First-principles data

crystal & symmetry & case & theory & remark & calculated electronic band gap [eV] \\
\hline
In3Al2P4As(1 0 0) & Imm2, no. 44 & film thickness 8.1 Å & AM05 & - & 1.3 \\
Au3SbBi2 & Cmcm, no. 63 & - & r²SCAN & - & 0.0 \\
Sc5ZrSb6 & C2/m, no. 12 & - & HSE06 & - & 0.0 \\
Ba3Au4Cu2(0 1 0) & C2/m, no. 12 & film thickness 6.9 Å & r²SCAN & - & 0.0 \\
dilead trioxide (Pb2O3) & - & slab cut parallel to the (001) plane, ca. 9 Å thick, outermost lead exchanged for silicon & HISS & - & 0.8 \\
BaCaAs2 & P-6m2, no. 187 & - & GW (G₀W₀@HSE06) & - & 0.9 \\
CoAu3Cu2Sn6 & C2/m, no. 12 & - & r²SCAN & - & 0.0 \\
chalcopyrite CuBSe2 & I-42d & (110) surface, 7.4 Å film & HSE06 & - & 2.2 \\
Nb4Pt5 & I4/mmm & - & vdW-DF-cx & - & 0.0 \\
lithium azide (LiN3) & C2/m, no. 12 & (0 1 0) facet, film thickness 8.2 Å & HSE06 & - & 5.1 \\
Zr2TiAl & Fm-3m & - & PBEsol+DMFT & - & 0.0 \\
Cd5STe4 & I-4m2, no. 119 & - & HSE06 & - & 1.4 \\
Hf2IrSi2 & - & slab cut parallel to the (100) plane, approximately 8 Å thick, indexed in the unit cell of the ordered structure & r²SCAN & - & 0.0 \\
TaSe4 & P4/mcc & (110) surface, 8.3 Å film & r²SCAN & - & 0.0 \\
PtCoRh4Al6 & Amm2, no. 38 & - & HISS & - & 0.0 \\
AgCuAsO4 & I-4 & - & HSE06 & doubtful: it relaxed to a cell whose proportions differ from the given one's by over 8% & 2.7 \\